DFT results

r²SCAN+rVV10 gives one Ta atom on free-standing pristine hexagonal bilayer SiO2 (where it lands) (remark: this method missed its lab check) a perpendicular distance from the mid-plane of the sheet of 4.57 Å.

r²SCAN+rVV10 predicts that one Ti atom on suspended single-layer 1H-WSe2 with two adjacent Se2 double vacancies, each an empty column (at its landing site) (remark: this method missed its lab check) has a perpendicular distance from the mid-plane of the sheet of 1.72 Å.

r²SCAN+rVV10 predicts that one Pb atom on free-standing pristine monolayer GaSe (where it lands) (remark: this method missed its lab check) has a perpendicular distance from the mid-plane of the sheet of 5.01 Å.

r²SCAN+rVV10 predicts that one V atom on defect-free freestanding single-layer GaSe (at the first-order saddle point of the penetration path) (remark: the highest hop lies on one face, not in the crossing) has a perpendicular distance from the mid-plane of the sheet of 4.21 Å, a q_Bader(V) of 0.56 e, a site-projected moment of V (Hirshfeld scheme) of 3.97 μB, a net magnetic moment (spin) of 5 μB, a shortest V–Se interatomic distance of 2.58 Å and a deformation energy of the sheet of 0.15 eV.